Computed values

| crystal | system | theory | remark | result |
|---|---|---|---|---|
| low-density amorphous InGaZnO4 (5.53 g/cm³) | Zn atom (with a share of the trapped electrons; neighbours O at 1.94, 1.98 and 2.13 Å; nearest metal In at 2.52 Å; 2.7 Å from the defect) at an O vacancy holding one H (charge -1; as H on metal; the missing O was bonded to 1 In, 2 Ga and 1 Zn; nearest metals Ga at 1.8 Å, In at 2.5 Å, Ga at 2.5 Å, Zn at 2.7 Å and Zn at 2.9 Å) | LAK on r2SCAN geometries | such values missed their lab check; a learned potential made the glass; it may ionize in a larger cell; metals trap two of the electrons, and in HSE06 such forms are almost never as stable as charge +1; includes a lasting rearrangement of the glass | ⁶⁷Zn NMR quadrupolar coupling parameter C_Q -22.9 MHz; electric-field-gradient (EFG) asymmetry η 0.48 |
| In-Zn-O in the amorphous phase (In:Zn at. ratio 1:3) | Zn atom (bonded to 4 O; 2.69 Å from the defect) at an O vacancy holding two H (charge 0; as two H on metals; the missing O was bonded to 1 In and 3 Zn; nearest metals Zn at 1.9 Å, Zn at 2.1 Å, Zn at 2.2 Å, In at 2.3 Å and Zn at 3.0 Å) | r2SCAN | such values missed their lab check; a learned potential made the glass | ⁶⁷Zn NMR quadrupolar coupling parameter C_Q -21.4 MHz; electric-field-gradient (EFG) asymmetry η 0.65 |
| amorphous InGaZnO_x (In/Ga/Zn molar ratio 1/1/4) | Zn atom (bonded to 4 O at 1.93 to 2.06 Å), quenched sample no. 4, free of defects | HSE06 on r2SCAN geometries | such values missed their lab check; a learned potential made the glass | ⁶⁷Zn NMR quadrupolar coupling parameter C_Q -20.4 MHz |